Computed values

DFT (LDA) predicts that V$_{Zn}^{×}$ (site 3 of 4) in ordered Mg$_{0.2}$Zn$_{0.8}$O (Cm, No. 8) (30-atom cell) has a M$_{tot}$ per cell of 2 Bohr magnetons and a highest spin magnetic moment among all atomic sites of 0.312 Bohr magnetons.
PBE+U gives As$_{S}$ (next to 3 Cd and 1 Zn) in Cd$_2$ZnS$_2$Se (P3m1, No. 156) (25% As) (remark: doubtful) a M$_{tot}$ per cell of 0.176 Bohr magnetons and a highest spin magnetic moment among all atomic sites of 0.067 Bohr magnetons.
PBEsol+D3(BJ) predicts that a neutral As interstitial in GaAl4P3As2 (Cm) (30-atom cell) (remark: doubtful) has a M$_{tot}$ per cell of 0.409 Bohr magnetons and a highest spin magnetic moment among all atomic sites of 0.126 Bohr magnetons.
DFT-r2SCAN predicts that Mo$_{S}^{×}$ (site 2 of 4) in ordered W$_{0.75}$Mo$_{0.25}$S$_2$ (Pmm2, No. 25) (24-atom cell) has a M$_{tot}$ per cell of 2 Bohr magnetons and a highest spin magnetic moment among all atomic sites of 1.941 Bohr magnetons.
DFT (LDA) gives Ga$_{S}^{×}$ in Ga$_4$TeSe$_2$S (P3m1, No. 156) (32-atom cell) (remark: doubtful: the moment doesn't fit the electron count, so bands are partly filled on this k-mesh) a M$_{tot}$ per cell of 0.807 Bohr magnetons and a highest spin magnetic moment among all atomic sites of 0.223 Bohr magnetons.
DFT-PBE predicts that Cr$_{Ge}$ in ordered Ge$_{0.5}$Si$_{0.5}$O$_2$ (P2$_1$/c, No. 14) (1 in 8) has a M$_{tot}$ per cell of 2 Bohr magnetons and a highest spin magnetic moment among all atomic sites of 1.648 Bohr magnetons.
DFT (LDA) predicts that V$_{Zr}^{×}$ in zirconia (P4$_2$/nmc, No. 137) (24-atom cell) has a M$_{tot}$ per cell of 4 Bohr magnetons and a highest spin magnetic moment among all atomic sites of 0.767 Bohr magnetons.
DFT-PBE gives P substituting for S in β-NaS (P63/mmc) (1 in 16) a M$_{tot}$ per cell of 1 Bohr magnetons and a highest spin magnetic moment among all atomic sites of 0.224 Bohr magnetons.